Simulation summary

formula	space group	theory	result	experiment
Pb3Li2Br8	C2/m	r²SCAN+rVV10	mean Bader basin volume (Li) 4.0 Å³; mean Bader basin volume (Pb) 25.2 Å³; mean Bader basin volume (Br) 41.5 Å³	-
PtLa2Ge3	Pmm2	r2SCAN	bulk modulus 89 GPa	-
HfTi2AgN	P4/mmm	r2SCAN	states at Fermi level with spin-orbit coupling 0.42 per eV per atom	-
SnBr2	P63/m	HSE06	computed band gap 3.19 eV	SnBr2 (Pnma): band gap 3.4 eV
PdCs2Br4	P4/mmm	r²SCAN+rVV10 shifted to the HSE06 gap	refractive index at 589 nm (across c) 1.91; refractive index at 589 nm (along c) 1.65	-
C3H5CdNO2S	P212121	r²SCAN+rVV10	distance to the next valence band 0.00 eV	-
C12H18Cl2N2O2	P-1	r²SCAN+rVV10	mean Bader charge (C) 0.20 e; mean Bader charge (H) 0.24 e; mean Bader charge (O) -1.25 e; mean Bader charge (N) -1.33 e; mean Bader charge (Cl) -0.78 e	-
PuCaTe2	P-3m1	r²SCAN+rVV10	electrons per atom (filled shells, Pu 6d) 2.1; electrons per atom (filled shells, Pu 5f) 5.7; band centre from the Fermi level (filled shells, Pu 5f) -0.74 eV; electrons per atom (filled shells, Te 5s) 1.6; band centre from the Fermi level (filled shells, Te 5s) -11.91 eV; electrons per atom (filled shells, Te 5p) 4.8	-